First-principles data

compound & space group & theory & result & observed \\
\hline
PbPd2Tb2 & P4/mbm & r2SCAN meta-GGA & mass per unit volume 10.94 g/cc; E_hull (compound itself excluded from the hull) -41 meV atom⁻¹; electronic density of states at the Fermi level N(EF) 0.51 per eV per atom & - \\
Pt3Cu2Au3B & P-62m & r2SCAN meta-GGA & mass per unit volume 17.01 g/cc; E_hull (compound itself excluded from the hull) 63 meV atom⁻¹; cohesion energy 4.68 eV atom⁻¹; electronic density of states at the Fermi level N(EF) 0.28 per eV per atom & - \\
TbGeSe3 & P2_1/c & r²SCAN+D4 & mass per unit volume 6.25 g/cc; E_hull (compound itself excluded from the hull) 38 meV atom⁻¹ & - \\
BaSc4Ru4 & Pmmn & r2SCAN meta-GGA & mass per unit volume 6.53 g/cc; E_hull (compound itself excluded from the hull) 153 meV atom⁻¹; cohesion energy 5.16 eV atom⁻¹; electronic density of states at the Fermi level N(EF) 0.71 per eV per atom & - \\
Bi3Sr8AsTe2 & C2 & r²SCAN+rVV10 & mass per unit volume 5.61 g/cc; E_hull (compound itself excluded from the hull) 2 meV atom⁻¹; cohesion energy 3.67 eV atom⁻¹ & - \\
Ba4As2Te & I-42d & r2SCAN meta-GGA & mass per unit volume 5.23 g/cc; E_hull (compound itself excluded from the hull) -33 meV atom⁻¹; cohesion energy 3.90 eV atom⁻¹ & - \\
Ca2P2O7 & C2/c & r²SCAN+rVV10 & mass per unit volume 3.01 g/cc; E_hull (compound itself excluded from the hull) 25 meV atom⁻¹; cohesion energy 5.89 eV atom⁻¹ & Ca2P2O7 (phase not stated): density 3.09 g/cm³ (288 to 298 K) \\
Sn16In16O55Se & Cmm2 & r2SCAN meta-GGA & mass per unit volume 7.12 g/cc; cohesion energy 4.57 eV atom⁻¹ & - \\
Ti5BaO11 & P2_1/c & r2SCAN meta-GGA & mass per unit volume 4.55 g/cc; E_hull (compound itself excluded from the hull) 1 meV atom⁻¹; cohesion energy 6.71 eV atom⁻¹ & density 4.58 g/cm³ (monoclinic, calculated from X-ray cell) \\
Ca3NaSiS3 & I-43m & r2SCAN meta-GGA & mass per unit volume 2.37 g/cc; E_hull (compound itself excluded from the hull) 89 meV atom⁻¹; cohesion energy 4.38 eV atom⁻¹ & - \\
Au3SrRb & Cmcm & r2SCAN meta-GGA & mass per unit volume 8.70 g/cc; E_hull (compound itself excluded from the hull) 50 meV atom⁻¹; cohesion energy 3.11 eV atom⁻¹; electronic density of states at the Fermi level N(EF) 0.25 per eV per atom & - \\
SrMg2AlN3 & Pnnm & r2SCAN meta-GGA & mass per unit volume 3.69 g/cc; E_hull (compound itself excluded from the hull) 67 meV atom⁻¹; cohesion energy 4.38 eV atom⁻¹ & - \\
cubic perovskite SrCrO3 & Pm-3m & r²SCAN+U & mass per unit volume 5.60 g/cc; E_hull (compound itself excluded from the hull) 46 meV atom⁻¹; electronic density of states at the Fermi level N(EF) 0.57 per eV per atom & - \\
WPt2 & Cmcm & r2SCAN meta-GGA & mass per unit volume 20.89 g/cc; E_hull (compound itself excluded from the hull) 5 meV atom⁻¹; cohesion energy 6.79 eV atom⁻¹; electronic density of states at the Fermi level N(EF) 0.38 per eV per atom & - \\
Au2Al3O6 & P-62m & r2SCAN meta-GGA & mass per unit volume 7.41 g/cc; E_hull (compound itself excluded from the hull) 92 meV atom⁻¹; cohesion energy 5.35 eV atom⁻¹; electronic density of states at the Fermi level N(EF) 0.27 per eV per atom & - \\
Al2Mo2O12As & C2/c & r²SCAN+U & mass per unit volume 3.23 g/cc; E_hull (compound itself excluded from the hull) 92 meV atom⁻¹ & - \\